* reaction Ni(PF3)* → Ni* + PF3* on Ni-terminated δ-Ni2Si(100) (axes b < a < c) precovered with 15.3 Si per nm², A = 1.05 nm²: rev-vdW-DF2 (remark: this method missed its lab check on clean surfaces' barriers) activation energy (Ea) relative to the adsorbed reactant state 1.07 eV, activation energy of the reverse reaction from the separately adsorbed products 0.28 eV
* monoclinic ZrO2 (P21/c), Hf on Zr's site next to interstitial F, charge -1: r2SCAN net atomic charge from Bader analysis for one O atom 4.0 Å from the center of the defect -1.35 e, net atomic charge from Bader analysis for one Zr atom 4.5 Å from the center of the defect 2.65 e, net atomic charge from Bader analysis for one O atom 4.9 Å from the center of the defect -1.36 e
* hydroxylated α-cristobalite SiO2(101) surface with a single-silanol density of 4.9 OH/nm², etch step (*O)2(*S)SiF + HF(g) + NH3(g) → (*O)(*S)SiF2 + *OH + NH3(g) (HF breaking the Si-O back bond, with NH3 as the proton's relay; S in place of one of the site's O neighbours), cell area 1.63 nm²: ωB97M-V//r2SCAN+rVV10 (remark: r2SCAN+rVV10 missed its lab check on barriers; a higher saddle may lie on the way; the saddle covers only a later part of the step) E(TS) − E(adsorbed state) 1.10 eV, energy of the TS referenced to the separated reactants -0.41 eV
* hafnium(III) nitride (Fm-3m, No. 225), phosphorus trapped by the hafnium vacancy, P uptake from PH3 with H2 evolution, at a site bordered by 1 N, counting the cost of creating the vacancy by moving one Hf to its elemental phase: r2SCAN+rVV10 on rescaled r2SCAN geometries (remark: not checked against measurements) dissolution energy neglecting zero-point vibrations 5.12 eV, ΔE_sol (with r2SCAN ZPE correction) 4.94 eV